Simulation summary

Within r2SCAN, LiAuTa2O6 (space group R3, no. 146) (remark: doubtful) is found to have a hole effective mass mh* harmonically averaged over directions of 1.394 m₀.
Within r2SCAN, CSnO4 (space group P21, no. 4) (remark: doubtful) is found to have a hole effective mass mh* harmonically averaged over directions of 4.071 m₀.
ordered CsAl0.5Ga0.5S2 (space group C2, no. 5) ((001) biaxial strain, ε∥ = +2.4%, ε⊥ = 0) was studied in r2SCAN (remark: doubtful), where its hole effective mass mh* harmonically averaged over directions equals 2.589 m₀.
Within r2SCAN, Pb5Cl2Br8 (space group P4/n) (remark: doubtful) is found to have a hole effective mass mh* harmonically averaged over directions of 1.305 m₀.
HfAuAl (space group F-43m, no. 216) was studied in r2SCAN, where its hole effective mass mh* harmonically averaged over directions equals 0.939 m₀.
Mn2GeMoO7 (space group Cm) was studied in PBEsol, where its hole effective mass mh* harmonically averaged over directions equals 1.623 m₀ and its maximum spin magnetic moment on a single atom equals 4.310 μ_B.
Pb3Ti2SnO9 (space group P4/mmm, no. 123) was studied in optB88-vdW (remark: doubtful), where its hole effective mass mh* harmonically averaged over directions equals 0.517 m₀.
Ge2Si3 (space group C2/m) was studied in r2SCAN, where its hole effective mass mh* harmonically averaged over directions equals 0.174 m₀.
Within PBE, β-germanium nitride (-1% isotropic strain within the (0001) plane) (remark: doubtful) is found to have a hole effective mass mh* harmonically averaged over directions of 1.687 m₀.
Na2Ba2H3F3 (space group P-4m2, no. 115) was studied in PBEsol+D3(BJ) (remark: doubtful), where its hole effective mass mh* harmonically averaged over directions equals 1.971 m₀.
ordered Ga0.5Al0.5P (space group Pmc21, no. 26) was studied in PBE+D3(BJ), where its hole effective mass mh* harmonically averaged over directions equals 0.354 m₀.
Within r2SCAN, TiGeN2O (space group Cm, no. 8) is found to have a hole effective mass mh* harmonically averaged over directions of 1.377 m₀.
Within PBE, ordered Cd0.375Zn0.625S0.625Se0.375 (space group Cm, no. 8) (-0.8% uniaxial deformation along [010]) is found to have a hole effective mass mh* harmonically averaged over directions of 0.363 m₀, an elastic strain energy of 0.365 meV atom⁻¹ and an axial stress under uniaxial loading (tensile positive) of -0.523 GPa.
ordered Ge0.25Si0.75O2 (space group P3m1, no. 156) was studied in PBEsol (remark: doubtful), where its hole effective mass mh* harmonically averaged over directions equals 1.803 m₀.
Within LDA, PbZnS2 (space group Cm, no. 8) ((010) biaxial strain, ε∥ = +1.5%, ε⊥ = 0) is found to have a hole effective mass mh* harmonically averaged over directions of 0.510 m₀.
In2GaAlO6 (space group P-6m2) was studied in r2SCAN, where its hole effective mass mh* harmonically averaged over directions equals 1.890 m₀, its VRH shear modulus G equals 90.41 GPa, its Hill-averaged Young's modulus equals 236.2 GPa, its C11 equals 308.2 GPa and its C12 equals 160.4 GPa.
monoclinic aluminum niobate was studied in PBE (remark: doubtful), where its hole effective mass mh* harmonically averaged over directions equals 3.100 m₀.
tin monoxide (space group Pmn21, no. 31) (-2% uniaxial deformation along [001]) was studied in rSCAN, where its hole effective mass mh* harmonically averaged over directions equals 0.866 m₀.
ordered W0.5Mo0.5Se0.75Te1.25 (space group P3m1, no. 156) ([1-100], [0001] shear strain component = +1.12%) was studied in rev-vdW-DF2, where its hole effective mass mh* harmonically averaged over directions equals 1.818 m₀, its elastic strain energy equals 0.182 meV atom⁻¹ and its shear stress τ equals 0.220 GPa.
Within PBE+SOC, Hf2N2S (space group P63/mmc, no. 194) is found to have a hole effective mass mh* harmonically averaged over directions of 0.434 m₀.
Within PW91, Li4SrSe2Br2 (space group P4/mmm, no. 123) (+1.5% [110] uniaxial strain, lateral dimensions fixed) is found to have a hole effective mass mh* harmonically averaged over directions of 0.858 m₀.
Within PBEsol, Ba8As4OH2 (space group I4/mmm) is found to have a hole effective mass mh* harmonically averaged over directions of 0.311 m₀, a VRH shear modulus G of 20.13 GPa, a Hill-averaged Young's modulus of 51.64 GPa, a C11 of 75.07 GPa and a C12 of 23.36 GPa.
YScSi2O7 (space group C2) (+1.5% biaxial strain in the (001) plane, other dimensions held) was studied in PBE (remark: doubtful), where its hole effective mass mh* harmonically averaged over directions equals 2.422 m₀.
Sc5Ga2N7 (space group R-3m, no. 166) was studied in PBE, where its hole effective mass mh* harmonically averaged over directions equals 0.649 m₀.